crystal & symmetry & method & absorption index k at 193 nm \\
\hline
BaHfIrAl & F-43m, No. 216 & BEEF-vdW & 2.353 \\